Compound & Space group & System & Method & Result \\
\hline
Zn3InAlO6 & R3m & -1% biaxial strain in the (0001) plane & PET-OMAD-S (machine-learned potential) & energy relative to the unstrained structure 1.927 meV atom⁻¹; avg. in-plane stress (+ = tension) -2.730 GPa \\
Ge3Si & P-3m1 & +2% biaxial strain in the (11-20) plane & LDA & energy relative to the unstrained structure 9.291 meV atom⁻¹; avg. in-plane stress (+ = tension) 3.432 GPa \\
V₂Co₃Cu₃ & C2/m & -1.5% uniaxial strain along [001] & PET-OMat-S (machine-learned potential) & energy relative to the unstrained structure 0.999 meV atom⁻¹; uniaxial stress (tension positive) -1.797 GPa \\
omega-phase titanium & - & +1% biaxial strain in the (10-10) plane & GFN1-xTB (tight binding) & energy relative to the unstrained structure 3.025 meV atom⁻¹; avg. in-plane stress (+ = tension) 2.234 GPa \\
ordered CdS₀.₅Se₀.₅ & P-4m2 & -1.5% biaxial strain in the (001) plane & PET-OMat-S (machine-learned potential) & energy relative to the unstrained structure 1.835 meV atom⁻¹; avg. in-plane stress (+ = tension) -0.713 GPa \\
ordered Sn₀.₁₂₅Ge₀.₁₂₅Si₀.₇₅ & Pm & +1.5% uniaxial strain along [010], other dimensions held & GFN1-xTB (tight binding) & energy relative to the unstrained structure 2.130 meV atom⁻¹; uniaxial stress (tension positive) 1.894 GPa \\
BaSrTi₂O₆ (BST50) & P4/mmm & +1.6% uniaxial strain along [001], other dimensions held & rigid-ion Morse (force field) & energy relative to the unstrained structure 2.223 meV atom⁻¹; uniaxial stress (tension positive) 3.489 GPa \\
TaNbV₂O₁₀ & Pm & +2% uniaxial strain along [010] & MACE-MPA-0 (machine-learned potential) & energy relative to the unstrained structure 2.972 meV atom⁻¹; uniaxial stress (tension positive) 3.499 GPa \\